Relaxed structures from a DFT study of CH3 adsorbed on Si-terminated CoSi2(111) precovered with 1.3 iPr-amd per nm²

They can include metastable forms and reference structures, such as a clean host or a free molecule. Learned potentials proposed many of the starting structures, and made any amorphous part.

A slab (C17Co48H37N4Si96), relaxed in rev-vdW-DF2 with the first 72 atoms held:
202
Lattice="13.1029 0 0 -6.5515 11.3475 0 0 0 27.5" pbc="T T F"
Si 4.368 0 6
Si 10.919 0 6
Si 1.092 1.891 6
Si 7.643 1.891 6
Si -2.184 3.783 6
Si 4.368 3.783 6
Si 1.092 5.674 6
Si 7.643 5.674 6
Si -2.184 7.565 6
Si 4.368 7.565 6
Si -5.46 9.456 6
Si 1.092 9.456 6
Co 2.184 0 6.772
Co 8.735 0 6.772
Co -1.092 1.891 6.772
Co 5.46 1.891 6.772
Co 2.184 3.783 6.772
Co 8.735 3.783 6.772
Co -1.092 5.674 6.772
Co 5.459 5.674 6.772
Co -4.368 7.565 6.772
Co 2.184 7.565 6.772
Co -1.092 9.456 6.772
Co 5.459 9.456 6.772
Si 0 0 7.544
Si 6.551 0 7.544
Si 3.276 1.891 7.544
Si 9.827 1.891 7.544
Si 0 3.783 7.544
Si 6.551 3.783 7.544
Si -3.276 5.674 7.544
Si 3.276 5.674 7.544
Si 0 7.565 7.544
Si 6.551 7.565 7.544
Si -3.276 9.456 7.544
Si 3.276 9.456 7.544
Si 2.184 0 9.088
Si 8.735 0 9.088
Si -1.092 1.891 9.088
Si 5.46 1.891 9.088
Si 2.184 3.783 9.088
Si 8.735 3.783 9.088
Si -1.092 5.674 9.088
Si 5.459 5.674 9.088
Si -4.368 7.565 9.088
Si 2.184 7.565 9.088
Si -1.092 9.456 9.088
Si 5.459 9.456 9.088
Co 0 0 9.861
Co 6.551 0 9.861
Co 3.276 1.891 9.861
Co 9.827 1.891 9.861
Co 0 3.783 9.861
Co 6.551 3.783 9.861
Co -3.276 5.674 9.861
Co 3.276 5.674 9.861
Co 0 7.565 9.861
Co 6.551 7.565 9.861
Co -3.276 9.456 9.861
Co 3.276 9.456 9.861
Si 4.368 0 10.633
Si 10.919 0 10.633
Si 1.092 1.891 10.633
Si 7.643 1.891 10.633
Si -2.184 3.783 10.633
Si 4.368 3.783 10.633
Si 1.092 5.674 10.633
Si 7.643 5.674 10.633
Si -2.184 7.565 10.633
Si 4.368 7.565 10.633
Si -5.46 9.456 10.633
Si 1.092 9.456 10.633
Si 6.575 0.001 12.189
Si 3.272 1.885 12.163
Si 9.834 1.9 12.178
Si -0.011 3.803 12.189
Si 6.559 3.778 12.182
Si 3.268 5.678 12.182
Si 9.822 5.671 12.182
Si 6.542 7.548 12.188
Si 0.004 7.576 12.178
Si -3.282 9.454 12.182
Si 3.276 9.451 12.182
Si 6.553 11.341 12.182
Co 10.916 0.001 12.926
Co 1.088 1.895 12.933
Co 4.365 3.779 12.913
Co -2.182 7.563 12.926
Co 7.635 9.441 12.927
Co -2.179 11.346 12.933
Co 7.669 1.906 12.951
Co 10.905 3.797 12.979
Co 1.091 5.704 12.951
Co 7.646 5.658 12.955
Co 4.352 7.56 12.955
Co 1.112 9.451 12.979
Si 8.749 0.013 13.731
Si -1.095 1.898 13.675
Si 5.468 1.889 13.653
Si 2.178 3.788 13.653
Si -1.088 5.692 13.731
Si 5.454 5.665 13.694
Si 8.736 7.557 13.708
Si -1.084 9.457 13.675
Si 5.452 9.452 13.708
Si -4.372 11.34 13.68
Si 8.735 3.785 13.793
Si 2.186 7.566 13.793
Si 10.943 0.015 15.222
Si 4.338 3.732 15.206
Si -2.183 7.594 15.222
Si 7.632 9.436 15.232
Si 1.099 1.867 15.258
Si 7.678 1.9 15.265
Si 10.89 3.805 15.296
Si 1.082 5.708 15.265
Si 7.652 5.671 15.259
Si 4.361 7.571 15.259
Si 1.126 9.442 15.296
Si -2.208 11.342 15.258
Co 5.464 1.862 15.923
Co 2.156 3.772 15.923
Co -1.094 1.895 15.951
Co 5.452 5.662 15.986
Co 8.739 7.539 16.026
Co 5.435 9.447 16.026
Co -1.088 9.456 15.951
Co -4.382 11.323 15.968
Co 8.771 0.008 16.053
Co -1.103 5.709 16.053
Co 8.705 3.789 16.188
Co 2.205 7.542 16.188
Si 6.565 0.009 16.613
Si 6.446 3.743 16.57
Si 0.001 3.799 16.613
Si 3.294 5.563 16.57
Si -3.285 9.449 16.636
Si 6.55 11.336 16.637
Si 6.553 7.567 16.651
Si 3.274 1.889 16.752
Si 9.835 1.89 16.758
Si -3.223 5.739 16.756
Si -0.005 7.571 16.757
Si 3.306 9.535 16.756
N 9.215 4.544 18.069
N 2.603 8.361 18.069
H 7.37 5.468 18.233
H 4.326 7.226 18.233
N 10.277 2.491 18.516
N 0.295 8.253 18.516
C 3.323 1.972 18.663
H 10.851 0.557 18.816
C 10.147 3.764 18.807
H -1.666 7.779 18.818
C 1.462 8.778 18.807
H -0.138 2.036 18.941
H -1.447 10.35 18.94
H 3.853 2.889 18.967
C 8.105 5.086 18.962
C 3.627 7.671 18.962
H 3.853 1.095 19.064
H 2.299 1.993 19.064
H 7.237 3.087 19.143
H 2.331 5.919 19.142
H -4.056 7.03 19.3
H 4.839 9.459 19.301
C 10.908 1.482 19.421
C -0.894 8.293 19.422
H -1.058 4.219 19.661
H -2.239 5.532 19.747
H 2.633 10.284 19.747
H 0.905 10.649 19.66
C -0.723 1.676 19.798
C 7.452 3.967 19.769
C -2.117 4.453 19.84
C 2.985 6.545 19.769
C -1.465 9.663 19.797
C 1.637 9.849 19.84
C 8.469 6.276 19.855
C 4.475 8.581 19.856
H -0.314 0.695 20.087
H -2.519 9.526 20.087
H 6.496 4.327 20.182
H 3.774 5.898 20.181
H 7.528 6.761 20.164
H 5.365 8.009 20.165
H 8.977 1.169 20.392
H -0.197 6.466 20.394
H -0.588 2.358 20.649
H 8.086 3.653 20.613
H 2.395 6.938 20.613
H -0.943 10.124 20.648
C 10.032 1.302 20.664
C -0.61 7.446 20.666
H 9.004 5.986 20.771
H 3.956 8.899 20.772
H -2.367 4.153 20.872
H 1.503 9.483 20.871
H 10.37 0.416 21.223
H -1.546 7.296 21.225
H 10.111 2.165 21.341
H 0.099 7.947 21.341

A slab (C17Co48H37N4Si96), relaxed in rev-vdW-DF2 with the first 72 atoms held:
202
Lattice="13.1029 0 0 -6.5515 11.3475 0 0 0 27.5" pbc="T T F"
Si 4.368 0 6
Si 10.919 0 6
Si 1.092 1.891 6
Si 7.643 1.891 6
Si -2.184 3.783 6
Si 4.368 3.783 6
Si 1.092 5.674 6
Si 7.643 5.674 6
Si -2.184 7.565 6
Si 4.368 7.565 6
Si -5.46 9.456 6
Si 1.092 9.456 6
Co 2.184 0 6.772
Co 8.735 0 6.772
Co -1.092 1.891 6.772
Co 5.46 1.891 6.772
Co 2.184 3.783 6.772
Co 8.735 3.783 6.772
Co -1.092 5.674 6.772
Co 5.459 5.674 6.772
Co -4.368 7.565 6.772
Co 2.184 7.565 6.772
Co -1.092 9.456 6.772
Co 5.459 9.456 6.772
Si 0 0 7.544
Si 6.551 0 7.544
Si 3.276 1.891 7.544
Si 9.827 1.891 7.544
Si 0 3.783 7.544
Si 6.551 3.783 7.544
Si -3.276 5.674 7.544
Si 3.276 5.674 7.544
Si 0 7.565 7.544
Si 6.551 7.565 7.544
Si -3.276 9.456 7.544
Si 3.276 9.456 7.544
Si 2.184 0 9.088
Si 8.735 0 9.088
Si -1.092 1.891 9.088
Si 5.46 1.891 9.088
Si 2.184 3.783 9.088
Si 8.735 3.783 9.088
Si -1.092 5.674 9.088
Si 5.459 5.674 9.088
Si -4.368 7.565 9.088
Si 2.184 7.565 9.088
Si -1.092 9.456 9.088
Si 5.459 9.456 9.088
Co 0 0 9.861
Co 6.551 0 9.861
Co 3.276 1.891 9.861
Co 9.827 1.891 9.861
Co 0 3.783 9.861
Co 6.551 3.783 9.861
Co -3.276 5.674 9.861
Co 3.276 5.674 9.861
Co 0 7.565 9.861
Co 6.551 7.565 9.861
Co -3.276 9.456 9.861
Co 3.276 9.456 9.861
Si 4.368 0 10.633
Si 10.919 0 10.633
Si 1.092 1.891 10.633
Si 7.643 1.891 10.633
Si -2.184 3.783 10.633
Si 4.368 3.783 10.633
Si 1.092 5.674 10.633
Si 7.643 5.674 10.633
Si -2.184 7.565 10.633
Si 4.368 7.565 10.633
Si -5.46 9.456 10.633
Si 1.092 9.456 10.633
Si 13.072 0.007 12.184
Si 3.294 1.922 12.172
Si 9.83 1.889 12.166
Si -0.002 3.791 12.177
Si 6.567 3.753 12.184
Si 3.278 5.666 12.175
Si 9.798 5.678 12.185
Si 6.541 7.546 12.168
Si 0.014 7.599 12.184
Si 3.29 9.432 12.183
Si -3.277 9.461 12.174
Si 0.007 11.346 12.175
Co 4.372 0.009 12.924
Co 1.096 1.899 12.928
Co -2.188 3.788 12.932
Co 1.088 5.688 12.914
Co -2.179 7.573 12.923
Co 7.627 9.445 12.91
Co 10.88 0 12.98
Co 7.668 1.851 12.969
Co 4.398 3.816 12.991
Co 7.601 5.662 12.977
Co 4.379 7.518 12.972
Co 1.118 9.491 12.979
Si 2.178 0.003 13.627
Si -1.095 1.9 13.673
Si 5.467 1.889 13.683
Si 2.184 3.794 13.683
Si 8.738 3.773 13.675
Si -1.094 5.684 13.688
Si 2.187 7.565 13.699
Si 8.731 7.564 13.663
Si 5.454 9.444 13.657
Si -1.091 9.467 13.697
Si 8.74 -0.001 13.837
Si 5.467 5.672 13.847
Si 4.334 0.024 15.227
Si 1.115 1.913 15.25
Si -2.176 3.816 15.245
Si 1.069 5.686 15.205
Si -2.175 7.577 15.225
Si 7.633 9.452 15.214
Si 10.872 0.039 15.305
Si 7.692 1.849 15.284
Si 4.384 3.822 15.321
Si 7.606 5.701 15.303
Si 4.406 7.513 15.286
Si 1.103 9.485 15.288
Co 8.736 3.801 15.948
Co -4.365 7.575 15.939
Co 5.444 9.473 15.923
Co -4.389 11.332 15.886
Co -1.089 1.923 15.951
Co 5.464 1.909 15.963
Co 2.197 3.801 15.968
Co -1.087 5.699 16
Co 2.183 7.575 15.997
Co -1.082 9.469 16
Co 8.733 0.009 16.423
Co 5.476 5.708 16.441
Si -0.004 0.018 16.564
Si 6.434 0.031 16.618
Si 6.615 3.712 16.605
Si 0.023 3.811 16.638
Si -3.267 5.702 16.631
Si 3.165 5.688 16.644
Si 3.338 9.388 16.593
Si -3.273 9.464 16.6
Si -0.002 7.561 16.682
Si 6.592 7.673 16.742
Si 3.258 1.87 16.75
Si 9.862 1.971 16.753
H 4.468 3.946 18.339
H -5.442 9.451 18.303
H 1.078 9.58 18.256
H 10.914 3.69 18.354
N 5.518 5.694 18.489
N 2.142 11.319 18.465
C 3.033 1.471 18.613
N 9.841 1.971 18.565
N 6.643 7.706 18.552
H 3.513 0.504 18.833
H 1.956 1.392 18.829
C 1.448 10.164 19.113
C 9.209 0.954 19.195
C 10.563 3.095 19.217
C 4.84 4.556 19.178
C 6.106 6.65 19.202
C 7.304 8.879 19.179
H 3.259 8.952 19.246
H -0.694 1.961 19.317
H 3.469 2.243 19.258
H 6.652 3.36 19.338
H 5.477 10.052 19.253
H 8.791 4.329 19.425
H 3.033 5.755 19.416
H -3.924 7.809 19.442
H -0.369 11.34 19.429
C -1.262 2.664 19.945
C 2.379 9.2 19.86
H -0.477 9.645 19.936
C 6.338 9.826 19.9
C 0.188 10.523 19.916
C 5.782 3.627 19.959
C 9.676 4.053 20.019
C 3.582 4.971 19.962
H 1.834 8.259 20.039
C -4.534 8.55 19.98
H -0.631 3.551 20.114
H 2.907 4.108 20.058
H -3.934 9.468 20.08
H 6.861 10.773 20.109
H 5.253 2.69 20.195
H -2.856 4.974 20.217
C 9.05 1.025 20.693
C 6.268 6.586 20.701
H 2.734 9.575 20.831
H 8.137 1.593 20.933
H 11.661 2.196 20.924
H 6.146 4.051 20.902
H 7.246 6.142 20.939
H 5.964 9.438 20.86
H 9.348 3.646 20.985
H 3.786 5.341 20.976
H 8.361 8.179 20.993
H 0.394 10.816 20.955
H 8.961 0.039 21.146
H 6.24 7.586 21.14
H 9.895 1.538 21.156
H 5.497 5.987 21.179

A slab (C17Co48H37N4Si96), relaxed in rev-vdW-DF2 with the first 72 atoms held:
202
Lattice="13.1029 0 0 -6.5515 11.3475 0 0 0 27.5" pbc="T T F"
Si 4.368 0 6
Si 10.919 0 6
Si 1.092 1.891 6
Si 7.643 1.891 6
Si -2.184 3.783 6
Si 4.368 3.783 6
Si 1.092 5.674 6
Si 7.643 5.674 6
Si -2.184 7.565 6
Si 4.368 7.565 6
Si -5.46 9.456 6
Si 1.092 9.456 6
Co 2.184 0 6.772
Co 8.735 0 6.772
Co -1.092 1.891 6.772
Co 5.46 1.891 6.772
Co 2.184 3.783 6.772
Co 8.735 3.783 6.772
Co -1.092 5.674 6.772
Co 5.459 5.674 6.772
Co -4.368 7.565 6.772
Co 2.184 7.565 6.772
Co -1.092 9.456 6.772
Co 5.459 9.456 6.772
Si 0 0 7.544
Si 6.551 0 7.544
Si 3.276 1.891 7.544
Si 9.827 1.891 7.544
Si 0 3.783 7.544
Si 6.551 3.783 7.544
Si -3.276 5.674 7.544
Si 3.276 5.674 7.544
Si 0 7.565 7.544
Si 6.551 7.565 7.544
Si -3.276 9.456 7.544
Si 3.276 9.456 7.544
Si 2.184 0 9.088
Si 8.735 0 9.088
Si -1.092 1.891 9.088
Si 5.46 1.891 9.088
Si 2.184 3.783 9.088
Si 8.735 3.783 9.088
Si -1.092 5.674 9.088
Si 5.459 5.674 9.088
Si -4.368 7.565 9.088
Si 2.184 7.565 9.088
Si -1.092 9.456 9.088
Si 5.459 9.456 9.088
Co 0 0 9.861
Co 6.551 0 9.861
Co 3.276 1.891 9.861
Co 9.827 1.891 9.861
Co 0 3.783 9.861
Co 6.551 3.783 9.861
Co -3.276 5.674 9.861
Co 3.276 5.674 9.861
Co 0 7.565 9.861
Co 6.551 7.565 9.861
Co -3.276 9.456 9.861
Co 3.276 9.456 9.861
Si 4.368 0 10.633
Si 10.919 0 10.633
Si 1.092 1.891 10.633
Si 7.643 1.891 10.633
Si -2.184 3.783 10.633
Si 4.368 3.783 10.633
Si 1.092 5.674 10.633
Si 7.643 5.674 10.633
Si -2.184 7.565 10.633
Si 4.368 7.565 10.633
Si -5.46 9.456 10.633
Si 1.092 9.456 10.633
Si 0.006 0.011 12.177
Si 3.294 1.896 12.191
Si 9.834 1.902 12.177
Si 0.003 3.788 12.17
Si 6.557 3.79 12.184
Si -3.282 5.691 12.191
Si 3.279 5.666 12.183
Si -0.008 7.564 12.183
Si 6.541 7.559 12.178
Si 3.259 9.427 12.187
Si -3.271 9.464 12.184
Si 0.001 11.335 12.179
Co 1.103 1.904 12.944
Co 7.647 1.891 12.918
Co -2.179 3.798 12.942
Co 1.095 5.679 12.937
Co -5.461 9.458 12.918
Co 4.362 11.339 12.903
Co 4.388 3.791 12.952
Co 7.63 5.678 12.958
Co 4.363 7.536 12.972
Co -2.188 7.587 12.953
Co 1.07 9.438 12.972
Co -2.173 11.339 12.956
Si 2.187 0.008 13.691
Si -1.09 1.895 13.663
Si 5.473 1.884 13.709
Si 2.196 3.794 13.704
Si 8.741 3.789 13.691
Si -1.088 5.689 13.701
Si 2.18 7.558 13.738
Si 8.722 7.572 13.71
Si 5.452 9.449 13.651
Si 2.181 11.337 13.655
Si 5.464 5.668 13.791
Si -1.099 9.457 13.789
Si 10.924 0.011 15.2
Si 7.679 1.89 15.209
Si 1.078 5.646 15.241
Si -5.477 9.486 15.21
Si 1.098 1.958 15.274
Si -2.13 3.819 15.271
Si 4.391 3.777 15.257
Si 7.635 5.678 15.273
Si 4.375 7.527 15.288
Si -2.202 7.582 15.258
Si 1.057 9.444 15.287
Si -2.176 11.342 15.27
Co 8.742 0.005 15.929
Co -1.09 1.894 15.935
Co 5.461 9.467 15.922
Co 2.175 0.043 15.988
Co 5.493 1.868 16.017
Co 2.235 3.823 16.002
Co 8.778 3.796 15.988
Co -1.084 5.735 15.997
Co 8.696 7.582 16.019
Co 2.182 7.561 16.064
Co 5.484 5.634 16.185
Co -1.137 9.459 16.178
Si 13.089 0.011 16.61
Si 9.844 1.885 16.613
Si 6.643 3.697 16.592
Si -3.393 9.492 16.596
Si 3.289 9.475 16.596
Si 6.569 0.007 16.71
Si 3.294 1.905 16.663
Si -3.272 5.696 16.665
Si 6.541 7.587 16.708
Si 0.011 3.802 16.777
Si 3.22 5.705 16.771
Si 0.052 7.527 16.759
N 4.624 5.715 18.093
N -0.616 8.742 18.071
H 4.72 3.653 18.219
H -2.465 7.826 18.247
N 5.906 7.649 18.486
N 0.409 10.82 18.48
H 7.518 1.427 18.702
C -0.104 3.611 18.678
H 7.331 9.098 18.681
C 0.279 9.557 18.811
C 4.913 6.873 18.852
H 0.392 2.674 18.978
H -1.164 3.574 18.974
C 4.692 4.466 18.964
C -1.725 8.209 18.97
H 4.98 10.153 19.041
H 3.059 11.321 19.042
H 6.863 4.684 19.126
H -2.583 10.216 19.132
H 0.384 4.456 19.188
H 2.541 4.385 19.314
H -0.756 6.289 19.331
C 7.532 0.538 19.36
C 6.557 8.681 19.351
C 8.974 0.373 19.843
C 3.477 4.165 19.846
C 5.996 4.432 19.757
H 1.018 7.841 19.84
H 2.112 9.235 19.829
C -2.362 9.344 19.767
C 5.701 9.863 19.817
H 3.065 6.739 19.898
C -1.371 7.022 19.869
C 1.065 8.929 19.921
H 6.368 10.724 19.98
H 5.554 1.014 20.143
H 9.361 1.371 20.1
H 3.474 3.083 20.055
H 6.147 3.418 20.149
H -2.31 6.512 20.138
C 4.065 7.155 20.056
H 7.961 7.214 20.14
H 3.978 8.231 20.22
H -3.308 8.991 20.199
C 6.564 0.793 20.517
C 7.27 7.986 20.511
H 5.978 5.119 20.617
H -1.718 9.668 20.599
H 2.508 11.089 20.739
H 3.487 4.689 20.812
H -0.873 7.313 20.806
H 5.176 9.671 20.765
H 0.707 9.228 20.921
H 4.482 6.707 20.972
H 6.922 1.65 21.106
H 7.843 8.731 21.082
H 6.559 7.517 21.207
H -0.045 11.278 21.196

A slab (C17Co48H37N4Si96), relaxed in rev-vdW-DF2 with the first 72 atoms held:
202
Lattice="13.1029 0 0 -6.5515 11.3475 0 0 0 27.5" pbc="T T F"
Si 4.368 0 6
Si 10.919 0 6
Si 1.092 1.891 6
Si 7.643 1.891 6
Si -2.184 3.783 6
Si 4.368 3.783 6
Si 1.092 5.674 6
Si 7.643 5.674 6
Si -2.184 7.565 6
Si 4.368 7.565 6
Si -5.46 9.456 6
Si 1.092 9.456 6
Co 2.184 0 6.772
Co 8.735 0 6.772
Co -1.092 1.891 6.772
Co 5.46 1.891 6.772
Co 2.184 3.783 6.772
Co 8.735 3.783 6.772
Co -1.092 5.674 6.772
Co 5.459 5.674 6.772
Co -4.368 7.565 6.772
Co 2.184 7.565 6.772
Co -1.092 9.456 6.772
Co 5.459 9.456 6.772
Si 0 0 7.544
Si 6.551 0 7.544
Si 3.276 1.891 7.544
Si 9.827 1.891 7.544
Si 0 3.783 7.544
Si 6.551 3.783 7.544
Si -3.276 5.674 7.544
Si 3.276 5.674 7.544
Si 0 7.565 7.544
Si 6.551 7.565 7.544
Si -3.276 9.456 7.544
Si 3.276 9.456 7.544
Si 2.184 0 9.088
Si 8.735 0 9.088
Si -1.092 1.891 9.088
Si 5.46 1.891 9.088
Si 2.184 3.783 9.088
Si 8.735 3.783 9.088
Si -1.092 5.674 9.088
Si 5.459 5.674 9.088
Si -4.368 7.565 9.088
Si 2.184 7.565 9.088
Si -1.092 9.456 9.088
Si 5.459 9.456 9.088
Co 0 0 9.861
Co 6.551 0 9.861
Co 3.276 1.891 9.861
Co 9.827 1.891 9.861
Co 0 3.783 9.861
Co 6.551 3.783 9.861
Co -3.276 5.674 9.861
Co 3.276 5.674 9.861
Co 0 7.565 9.861
Co 6.551 7.565 9.861
Co -3.276 9.456 9.861
Co 3.276 9.456 9.861
Si 4.368 0 10.633
Si 10.919 0 10.633
Si 1.092 1.891 10.633
Si 7.643 1.891 10.633
Si -2.184 3.783 10.633
Si 4.368 3.783 10.633
Si 1.092 5.674 10.633
Si 7.643 5.674 10.633
Si -2.184 7.565 10.633
Si 4.368 7.565 10.633
Si -5.46 9.456 10.633
Si 1.092 9.456 10.633
Si 0.008 -0.001 12.182
Si 3.295 1.889 12.18
Si 9.837 1.879 12.179
Si 0.002 3.776 12.178
Si 6.547 3.789 12.177
Si 3.279 5.676 12.183
Si 9.809 5.691 12.188
Si -0.02 7.587 12.174
Si 6.54 7.559 12.181
Si 3.266 9.443 12.192
Si -3.273 9.465 12.181
Si -0.01 11.342 12.185
Co 1.104 1.886 12.946
Co 7.645 1.892 12.91
Co 10.92 3.777 12.922
Co 1.079 5.696 12.903
Co 7.644 9.449 12.917
Co 4.378 11.333 12.935
Co 4.379 3.801 12.968
Co 7.613 5.683 12.976
Co -2.191 7.593 12.964
Co 4.367 7.55 12.96
Co 1.072 9.46 12.956
Co -2.176 11.34 12.977
Si 2.182 3.792 13.632
Si -1.084 1.88 13.706
Si 5.468 1.903 13.7
Si 8.73 3.787 13.658
Si -1.105 5.682 13.653
Si 2.172 7.569 13.707
Si 8.728 7.57 13.718
Si 5.466 9.441 13.718
Si -4.359 11.338 13.717
Si 2.19 11.345 13.688
Si 5.446 5.674 13.809
Si -1.093 9.463 13.799
Si 7.672 1.877 15.205
Si 10.931 3.743 15.222
Si 1.062 5.676 15.189
Si 7.635 9.464 15.202
Si 4.404 11.308 15.247
Si 4.377 0.002 15.311
Si 1.117 1.832 15.278
Si 4.366 3.774 15.304
Si 7.599 5.665 15.291
Si -2.181 7.591 15.274
Si 4.358 7.563 15.267
Si 1.073 9.461 15.269
Co 2.149 3.776 15.882
Co 8.742 3.753 15.931
Co -1.1 5.655 15.927
Co 5.494 1.905 15.983
Co 12.025 1.851 16.018
Co 2.153 7.567 16.016
Co 8.731 7.555 16.033
Co 5.482 9.402 16.039
Co -4.339 11.295 16.02
Co 2.219 11.332 15.987
Co 5.406 5.68 16.211
Co -1.073 9.464 16.189
Si 6.626 0.083 16.619
Si 9.839 1.879 16.644
Si -0.008 3.769 16.591
Si 9.821 5.639 16.576
Si 3.152 5.651 16.566
Si 6.57 3.778 16.721
Si 0.012 7.532 16.707
Si 3.277 9.454 16.672
Si -6.528 11.307 16.704
Si 3.273 1.911 16.765
Si 6.625 7.584 16.761
Si -3.348 9.414 16.764
N 5.895 6.384 18.138
N -1.976 9.287 18.076
H 4.18 7.524 18.192
H -1.925 11.33 18.375
N 6.9 4.289 18.516
N -0.669 7.37 18.461
C 3.141 2.334 18.629
H 7.445 2.331 18.692
H 0.78 5.948 18.712
H 3.479 3.372 18.765
C -1.745 8.061 18.761
H -1.486 4.751 18.927
C 6.691 5.525 18.914
H 2.094 2.251 18.962
H 9.527 3.891 19.014
C 4.851 7.12 18.968
C -1.878 10.454 19.044
H 0.304 10.271 19.084
H 3.773 1.682 19.243
H 3.576 5.369 19.201
H 6.095 8.908 19.249
C -0.042 6.335 19.34
C 7.487 3.206 19.367
H -3.037 6.521 19.414
H -4.01 10.526 19.535
H -3.685 8.154 19.641
C -2.779 7.548 19.713
C 8.955 3.361 19.787
C -0.886 5.132 19.765
C 4.026 6.162 19.818
C 5.322 8.335 19.782
C -0.536 10.457 19.772
H 9.396 2.357 19.884
H 4.459 9.012 19.896
H 7.541 7.118 20.039
C -3.034 10.568 20.044
H -0.197 4.327 20.064
H 6.171 0.093 20.239
H 5.54 2.734 20.225
C 7.289 6.063 20.182
H 1.232 7.858 20.245
H 3.209 6.728 20.283
H 3.585 0.195 20.549
H 8.194 5.518 20.453
C 6.572 2.913 20.557
H -1.54 5.348 20.621
H 4.603 5.688 20.626
C 0.57 7.037 20.554
H -0.512 9.699 20.57
H 9.079 3.867 20.757
H -2.436 7.526 20.761
H 5.677 8.077 20.79
H -2.99 9.804 20.831
H 6.589 6 21.028
H 6.937 2.014 21.075
H 1.153 6.308 21.137
H -0.209 7.445 21.216
H 6.57 3.734 21.288
